Sr2PdCuAs4, (110) surface slab, with a thickness of about 8 Å, orientation given in the ordered crystal's own axes by HSE06 hybrid DFT -> E_vac − E_F 3.8 eV
LaMnRuP2 (space group I-4m2), (100) surface, 4.0 Å film by DFT (PBEsol) -> average nearest-neighbour interatomic distance 2.375 Å, distance between the top and bottom atomic planes of the slab 2.549 Å, min. internuclear distance 2.257 Å
InTaOBr4 (space group P1), neutral Br vacancy (site 1 of 2), 28-atom cell, from the pure elements by vdW-DF3-opt1 (remark: doubtful: it includes the strain energy of another functional's geometry) -> defect formation enthalpy ΔH_f 2.6 eV
(11-20)-oriented rhombohedral Mg2Pb3S3Se2 surface (space group R3m), 4.0 Å thick film by AM05 -> ionisation energy 5.1 eV
(110)-oriented orthorhombic LaZnAl surface (space group Pnma), 7.9 Å thick film by vdW-DF3-opt1 -> near-Fermi-level density of states (DOS, window half-width ≈ 0.2 eV) 0.820 states/eV per atom
(100)-oriented tetragonal Sr2Mn3As2O2 surface (space group I4/mmm), 7.8 Å thick film by PET-OMat-S (machine-learned potential) -> surface energy γ 0.3 J m-2
monoclinic HfSnS2Se2 (space group P2/m) by rev-vdW-DF2 -> near-Fermi-level density of states (DOS, window half-width ≈ 0.4 eV) 0.256 states/eV per atom
monoclinic SrTi2O5 (space group C2), neutral missing O atom (site 5 of 8), 48-atom simulation cell, with respect to the elemental phases by r2SCAN+D3(BJ) (remark: doubtful: it includes the strain energy of another functional's geometry) -> defect formation enthalpy ΔH_f 6.0 eV
cubic Sr2MgAg (space group Fm-3m), Cd replacing Mg, sublattice concentration 1/8 by r2SCAN+SOC -> energy of substitution -0.8 eV
Mg5CuO6 (space group C2/m) by MVS -> largest on-site spin moment 0.669 μ_B
tetragonal Fe2NiGa (space group P4/mmm), Pt replacing Ni, doped with 12.5% platinum by DFT (PBEsol) -> near-Fermi-level density of states (DOS, window half-width ≈ 0.4 eV) 0.772 states/eV per atom, spin polarization P close to the Fermi level -45.24 %, total magnetic moment per cell 39.29 μ_B, largest on-site spin moment 2.424 μ_B
tetragonal CdAs2 (space group I4_122), Fe replacing As, sublattice concentration 1/16 by mBJ -> total magnetic moment per cell 3 μ_B, largest on-site spin moment 2.827 μ_B
monoclinic Sn7Si9 (space group Cm), neutral missing Sn atom (site 5 of 7), 48-atom host supercell by r2SCAN+rVV10 (remark: doubtful: the moment doesn't fit the electron count, so bands are partly filled on this k-mesh) -> total magnetic moment per cell 0.668 μ_B, largest on-site spin moment 0.113 μ_B
Sr2Pt3Zn6 (space group P-62m), (10-10) surface, 6.7 Å film by HSE06 hybrid DFT (remark: doubtful: it includes the strain energy of another functional's geometry) -> surface energy γ 0.9 J m-2
(010)-oriented monoclinic Y3Sc7 surface (space group C2/m), 4.7 Å thick film by PET-MAD-S 1.6 (machine-learned potential) -> surface energy γ 1.1 J m-2
trigonal ScAu2AgGa2 (space group P-3m1) by r2SCAN+SOC -> near-Fermi-level density of states (DOS, window half-width ≈ 0.4 eV) 0.425 states/eV per atom
(110)-oriented tetragonal Zr5Mo surface (space group P4/mmm), 4.7 Å thick film by r2SCAN meta-GGA -> E_vac − E_F 4.0 eV
MgNiO3 (space group R-3), neutral Mg-on-Ni antisite, 40-atom cell by DFT (PBEsol) -> average nearest-neighbor outward relaxation at the defect site 0.138 Å, maximum host-atom displacement 0.168 Å
LaSc2In3 (space group P4/mmm), (101) surface, 10.3 Å film by r2SCAN meta-GGA -> average nearest-neighbour interatomic distance 3.058 Å, distance between the top and bottom atomic planes of the slab 8.761 Å, min. internuclear distance 2.912 Å
rhombohedral MgVN2 (space group R-3m) by DFT (PBEsol) -> net magnetization 0.0 μ_B/atom
tetragonal Rh5Ni2 (space group I4/mmm), neutral missing Rh atom (site 2 of 3), 35-atom host supercell by DFT (PBEsol) -> near-Fermi-level density of states (DOS, window half-width ≈ 0.4 eV) 1.550 states/eV per atom, spin polarization P close to the Fermi level -10.98 %, total magnetic moment per cell 5.731 μ_B, largest on-site spin moment 0.484 μ_B
(001)-oriented cubic CaInF6 surface (space group Fm-3m), 8.6 Å thick film by DFT-LDA (remark: doubtful) -> E_vac − E_F 9.8 eV
HfZrSnS6 (space group R3), sheet, 1 layer by r2SCAN+D3(BJ)+SOC -> E_vac − E_CBM 5.8 eV
monoclinic Ti6C3N2 (space group C2/m) by SOGGA -> near-Fermi-level density of states (DOS, window half-width ≈ 0.4 eV) 0.341 states/eV per atom
tetragonal Zr2Pd9Ag (space group P4/mmm) by HSE06 hybrid DFT -> near-Fermi-level density of states (DOS, window half-width ≈ 0.4 eV) 0.322 states/eV per atom
MnPt6Ni5 (space group P2/m), (001) surface, 19.4 Å film by r2SCAN meta-GGA -> near-Fermi-level density of states (DOS, window half-width ≈ 0.2 eV) 0.833 states/eV per atom, spin polarization P close to the Fermi level -52.44 %, largest on-site spin moment 3.875 μ_B
triclinic Cu2CdSiS2Se2 (space group P1) by DFT (PBEsol) (remark: doubtful: it relaxed to a cell whose proportions differ from the given one's by over 8%) -> harmonic mean of the directional hole effective masses 0.317 mₑ
monoclinic HgCN2 (space group P2_1/c) by mBJ -> calculated largest spacing between adjacent energy levels near the Fermi level 3.031 eV, calculated HOMO-LUMO energy gap ΔE_HL 3.031 eV
tetragonal TaVO5 (space group P4/n), W replacing Ta, sublattice concentration 1/4 by DFT (PBEsol) -> unit-cell edge length a 6.769 Å, lattice parameter c 3.986 Å, mean distance between the dopant and its 6 nearest neighbours 1.930 Å, volumetric strain based on volume per atom -0.622 %
monoclinic Pt2Se3Te (space group P2/m), neutral missing Se atom (site 3 of 3), 24-atom simulation cell, with respect to the elemental phases by HSE06 hybrid DFT (remark: doubtful: it includes the strain energy of another functional's geometry) -> defect formation enthalpy ΔH_f 1.9 eV
Sn5S6Se4, As replacing S (site 2 of 3) in a sheet, sublattice concentration 1/12 by HSE06 hybrid DFT (remark: doubtful) -> total magnetic moment per cell 0.000 μ_B, largest on-site spin moment 0.000 μ_B
monoclinic La4SnPTe2 (space group P2/m), neutral antisite P on the Te sublattice (site 2 of 2), 32-atom host supercell by DFT (PBEsol) -> near-Fermi-level density of states (DOS, window half-width ≈ 0.4 eV) 0.378 states/eV per atom